Task: estimate the DFT-LDA result for monoclinic Ti₂Au₃ (C2/m).
Answer: magnetization M 0.2 μ_B/atom

Q: What does BEEF-vdW give for hexagonal MgCoMn₃O₈ (P6₃mc) (remark: not the ground state)?
A: The magnetization M is 0.9 μ_B/atom.

Q: What does r2SCAN meta-GGA give for Ti3FeRh2 (P4/mmm) (on the lattice of Zr3FeRh2) (remark: doubtful)?
A: The magnetization M is 0.2 μ_B/atom.

Task: estimate the DFT (PBEsol) result for MnReRh4Al6 (I4/mmm).
Answer: magnetization M 0.2 μ_B/atom